Simulation summary

| compound | space group | case | method | density of electronic states g(E) within roughly 0.4 eV on either side of the Fermi level [states/eV per atom] |
|---|---|---|---|---|
| Sr3AlO | Pm-3m | neutral Al vacancy, 40-atom cell | PBEsol | 0.588 |
| Y3Se2 | P-3m1, no. 164 | - | r2SCAN | 0.672 |